First-principles data

GGA-PBEsol run on Fe2OF3 (Pmn2_1, No. 31) (remark: not the ground state) finished: max. atomic spin moment m_s = 3.862 Bohr magnetons
GGA-PBEsol run on TaNbMo2 (C2/m) finished: mean atomic volume = 16.3 A^3/atom
WC run on cubic K2Sn2O3, +1.6% biaxial strain in the (111) plane, other dimensions held finished: harmonic mean of the directional hole effective masses = 0.202 m_0, strain-induced change in total energy = 2.084 meV per atom, average in-plane stress (tensile positive) = 0.998 GPa
GGA-PBEsol run on MgZnPb2Sb4 (I-4, No. 82), on the lattice of MgZnGe2Sb4 finished: mean NN distance = 2.597 angstrom, mean Pb-site bond distance (CN = 4) = 2.792 angstrom
GGA-PBEsol run on HfZrSi2O8 (Pm, No. 6) (remark: doubtful) finished: harmonic mean of the directional hole effective masses = 3.033 m_0
LDA run on Mn2GaAl2Si (P4mm, No. 99) finished: near-Fermi-level density of states (DOS, window half-width ≈ 0.2 eV) = 0.339 states/eV per atom, spin polarisation of the electronic states near the Fermi level = 0.34 %, max. atomic spin moment m_s = 1.836 Bohr magnetons
LDA run on TiGeSi2N4O2 (P1, No. 1), +1.2% uniaxial strain along [010] finished: theoretical direct gap E_g,dir = 2.691 eV
r²SCAN run on TaVMoO8 (Cm, No. 8), at 10 GPa finished: mean atomic volume = 12.6 A^3/atom